- VMnIrRh (Pmmm, #47), +4.5% biaxial strain parallel to (001): LDA energy relative to the unstrained cell 61.92 meV/atom, mean in-plane stress, positive in tension 16.27 GPa
- Y6ScInN8 (P2/m), +1.6% uniaxial strain along [100], other dimensions held: PET-OMat-S (machine-learned potential) energy relative to the unstrained cell 3.278 meV/atom, uniaxial stress, positive in tension 4.585 GPa
- Co3N (P6322), -1.6% biaxial strain in the (10-10) plane: r2SCAN (remark: doubtful) energy relative to the unstrained cell 5.704 meV/atom, mean in-plane stress, positive in tension -6.017 GPa
- In2BiS4 (Imma, #74), +4.5% [010] uniaxial strain, lateral dimensions fixed: r2SCAN energy relative to the unstrained cell 10.89 meV/atom, uniaxial stress, positive in tension 2.835 GPa
- SbGaO2Se (P4mm, #99), +1.5% biaxial strain parallel to (001): MS2 (remark: doubtful: the pseudopotential, basis or grid may have caused an error) energy relative to the unstrained cell 3.270 meV/atom, mean in-plane stress, positive in tension 2.977 GPa
- Mg2NiAl (P63/mmc, #194), -1.5% [1-100] uniaxial strain: EAM (force field) energy relative to the unstrained cell 0.422 meV/atom, uniaxial stress, positive in tension -0.480 GPa
- TbCuAs2 (P4/nmm, #129), +1.5% biaxial strain parallel to (001): SevenNet-l3i5 (machine-learned potential) energy relative to the unstrained cell 3.505 meV/atom, mean in-plane stress, positive in tension 1.929 GPa
- Ta3NbO10 (Cm, #8), -1.6% biaxial strain parallel to (001): PBEsol energy relative to the unstrained cell 10.15 meV/atom, mean in-plane stress, positive in tension -6.440 GPa
- Ca6SnSiO2 (P4/mmm, #123), -1.2% biaxial strain parallel to (110): SOGGA11 energy relative to the unstrained cell 2.861 meV/atom, mean in-plane stress, positive in tension -1.355 GPa
- Fe4CoNi2 (Fmm2), +3% biaxial strain in the (001) plane, other dimensions held: PET-OMat-S (machine-learned potential) energy relative to the unstrained cell 23.53 meV/atom, mean in-plane stress, positive in tension 10.51 GPa
- α-PbO2 (Pbcn), +0.8% uniaxial strain along [001]: PET-OMAD-S (machine-learned potential) energy relative to the unstrained cell 0.313 meV/atom, uniaxial stress, positive in tension 0.898 GPa
- inverse perovskite Ti3InN, -2.4% [001] uniaxial strain, lateral dimensions fixed: LDA energy relative to the unstrained cell 5.351 meV/atom, uniaxial stress, positive in tension -5.869 GPa
- La2Ni2Au (Cmmm, #65), -1.6% biaxial strain parallel to (001): MACE-MPA-0 (machine-learned potential) energy relative to the unstrained cell 3.580 meV/atom, mean in-plane stress, positive in tension -1.663 GPa
- Zr4N3 (R3m), +0.8% biaxial strain in the (0001) plane: PBEsol energy relative to the unstrained cell 2.119 meV/atom, mean in-plane stress, positive in tension 3.098 GPa
- Pb6CdSTe6 (R3m, #160), +0.5% biaxial strain parallel to (0001): r2SCAN energy relative to the unstrained cell 0.312 meV/atom, mean in-plane stress, positive in tension 0.329 GPa
- WNi7 (P-6m2, #187), +1.5% [1-100] uniaxial strain: EAM (force field) energy relative to the unstrained cell 0.522 meV/atom, uniaxial stress, positive in tension 1.231 GPa
- Cs2RbAsF6 (Fm-3m, #225), biaxially strained by +2.4% in the (110) plane, cell otherwise fixed: r2SCAN energy relative to the unstrained cell 4.146 meV/atom, mean in-plane stress, positive in tension 1.608 GPa
- MnFe14Al (Cmmm, #65), +0.5% [001] uniaxial strain: MACE-MPA-0 (machine-learned potential) energy relative to the unstrained cell 0.208 meV/atom, uniaxial stress, positive in tension 1.138 GPa
- CoPt2Ni9 (P4/mmm, #123), +0.8% [100] uniaxial strain: SevenNet-0 (machine-learned potential) energy relative to the unstrained cell 0.234 meV/atom, uniaxial stress, positive in tension 0.813 GPa
- TaTiMoPd (P4mm, #99), shear strain of +4.5% between the [100] and [001] directions: EAM (force field) energy relative to the unstrained cell 9.822 meV/atom, shear stress 4.122 GPa
- CaLaIr4As4 (P4/mmm, #123), +4.5% biaxial strain parallel to (001): PBEsol energy relative to the unstrained cell 43.73 meV/atom, mean in-plane stress, positive in tension 7.156 GPa
- HgInTeI (P3m1, #156), -1.6% biaxial strain parallel to (0001): optB88-vdW energy relative to the unstrained cell 2.534 meV/atom, mean in-plane stress, positive in tension -0.723 GPa
- BaRuO3 (barium ruthenium trioxide) (P63mc, #186), +1.5% biaxial strain parallel to (10-10): PET-MAD-S 1.6 (machine-learned potential) energy relative to the unstrained cell 4.213 meV/atom, mean in-plane stress, positive in tension 3.158 GPa
- MgCdSSe (R3m), +1.5% uniaxial strain along [0001]: PBEsol energy relative to the unstrained cell 1.123 meV/atom, uniaxial stress, positive in tension 0.960 GPa
- Sn4Pb2STe5 (P3m1, #156), -1.5% [11-20] uniaxial strain: mBEEF energy relative to the unstrained cell -2.495 meV/atom, uniaxial stress, positive in tension -0.692 GPa
- Pb2CdSnSe2S2 (Pm), +1.6% biaxial strain in the (100) plane, other dimensions held: PBEsol energy relative to the unstrained cell 4.771 meV/atom, mean in-plane stress, positive in tension 1.960 GPa
- Ni2GeSi (Pmc21, #26), -0.8% [100] uniaxial strain: PBEsol energy relative to the unstrained cell 0.202 meV/atom, uniaxial stress, positive in tension -0.748 GPa
- MnNi10 (C2/m, #12), +3.6% [010] uniaxial strain, lateral dimensions fixed: MEAM (force field) energy relative to the unstrained cell 10.71 meV/atom, uniaxial stress, positive in tension 8.365 GPa
- CdPb4Se5 (I4/mmm, #139), +1% biaxial strain parallel to (110): MACE-MPA-0 (machine-learned potential) energy relative to the unstrained cell 1.705 meV/atom, mean in-plane stress, positive in tension 0.912 GPa
- Y4HfZr3O14 (R-3m, #166), -3% biaxial strain parallel to (0001): PET-OMat-S (machine-learned potential) energy relative to the unstrained cell 23.89 meV/atom, mean in-plane stress, positive in tension -10.09 GPa
- alpha-Zn3P2 (P42/nmc), -2% biaxial strain in the (001) plane: PET-OMAD-S+D3(BJ) (machine-learned potential) energy relative to the unstrained cell 4.883 meV/atom, mean in-plane stress, positive in tension -2.300 GPa
- Ag2InBi3 (Amm2, #38), biaxially strained by +1.5% in the (001) plane, cell otherwise fixed: PET-OMat-S (machine-learned potential) (remark: doubtful: it relaxed to a cell whose proportions differ from the given one's by over 8%) energy relative to the unstrained cell 4.870 meV/atom, mean in-plane stress, positive in tension 1.767 GPa